DFT results

According to PBE0-D3(BJ)//ωB97X-D3(BJ), the gas-phase dissociative ionization e⁻ + Ir(Me-amd)(CO)2 → Ir(Me-amd)(CO) + CO⁺ + 2 e⁻ (Me-amd: N,N'-dimethylacetamidinato) (remark: not checked against measurements) has a thermochemical threshold energy at 0 K of 16.98 eV.
According to B2GP-PLYP-D3(BJ)//ωB97X-D3(BJ), the gas-phase dissociative electron attachment e⁻ + GeCl3(StBu) → GeCl3 + StBu⁻ (remark: not checked against measurements) has a thermochemical threshold energy at 0 K of 1.17 eV.
According to ωB97M-V//ωB97X-D3(BJ), dissociative electron attachment to gas-phase GeH(NH₂)₂ forming NH₂⁻ and GeH(NH₂) (remark: not checked against measurements) has a thermochemical threshold energy at 0 K of 1.12 eV.
At the r2SCAN-D4//ωB97X-D3(BJ) level, CrF₃⁺ formation from gas-phase CrF₄ (e⁻ + CrF₄ → CrF₃⁺ + F + 2e⁻) (remark: not checked against measurements) shows a thermochemical threshold energy at 0 K of 15.20 eV.
At the r2SCAN-D4//ωB97X-D3(BJ) level, neutral loss of CO on electron ionization of gaseous MoBr(CO)₄ (products: MoBr(CO)₃⁺ + CO + 2 e⁻) (remark: not checked against measurements) shows a thermochemical threshold energy at 0 K of 9.66 eV.
At the B2GP-PLYP-D3(BJ)//ωB97X-D3(BJ) level, the gas-phase ion-pair formation e⁻ + SiMe(NC4H8) → SiMe⁻ + NC4H8⁺ (rearranged) + e⁻ (ligand: pyrrolidino) (remark: not checked against measurements) shows a thermochemical threshold energy at 0 K of 8.43 eV.
According to PBE0-D3(BJ)//ωB97X-D3(BJ), the gas-phase ion-pair formation e⁻ + W(CO)4(SMe2) → W(CO)4⁻ + Me2S⁺ + e⁻ (remark: not checked against measurements) has a thermochemical threshold energy at 0 K of 8.18 eV.
At the PBE0-D3(BJ)//ωB97X-D3(BJ) level, the gas-phase dissociative electron attachment e⁻ + SiF2(OSiMe3) → SiF(OSiMe3) + F⁻ (remark: not checked against measurements) shows a thermochemical threshold energy at 0 K of 1.37 eV.
According to B2GP-PLYP-D3(BJ)//ωB97X-D3(BJ), the gas-phase ion-pair formation e⁻ + MoO2MeCl → Mo(O)MeCl⁺ + O⁻ + e⁻ (remark: not checked against measurements) has a thermochemical threshold energy at 0 K of 13.57 eV.
At the PBE0-D3(BJ)//ωB97X-D3(BJ) level, the gas-phase dissociative ionization e⁻ + PdCl2(PMe3) → PdCl(PMe3)⁺ + Cl + 2 e⁻ (remark: not checked against measurements) shows a thermochemical threshold energy at 0 K of 10.44 eV.
At the CCSD(T)//ωB97X-D3(BJ) level, neutral loss of OH on electron ionization of gaseous TaCl₂(OH) (products: TaCl₂⁺ + OH + 2 e⁻) (remark: not checked against measurements; a ground state's spin is unsure) shows a thermochemical threshold energy at 0 K of 13.26 eV.
According to r2SCAN-D4//ωB97X-D3(BJ), the gas-phase dissociative ionization e⁻ + GeMe3(NMe2) → GeMe3⁺ + NMe2 + 2 e⁻ (remark: not checked against measurements) has a thermochemical threshold energy at 0 K of 9.30 eV.
At the r2SCAN-D4//ωB97X-D3(BJ) level, the gas-phase dissociative ionization e⁻ + ZrClBr → ZrCl⁺ + Br + 2 e⁻ (remark: not checked against measurements) shows a thermochemical threshold energy at 0 K of 11.32 eV.
According to ωB97M-V//ωB97X-D3(BJ), the gas-phase ion-pair formation e⁻ + Hdmap → CH2NMe2⁺ + CH3CHOH⁻ + e⁻ (parent molecule: 1-dimethylamino-2-propanol) (remark: not checked against measurements) has a thermochemical threshold energy at 0 K of 9.15 eV.
At the CCSD(T)//ωB97X-D3(BJ) level, the reaction Ge(SH)₂(g) + e⁻ → Ge(SH)(g) + SH⁺(g) + 2e⁻ (remark: not checked against measurements) shows a thermochemical threshold energy at 0 K of 13.59 eV.
At the B2GP-PLYP-D3(BJ)//ωB97X-D3(BJ) level, the reaction V(OH)₄(g) + e⁻ → V(OH)₃(g) + OH⁺(g) + 2e⁻ (remark: not checked against measurements) shows a thermochemical threshold energy at 0 K of 16.93 eV.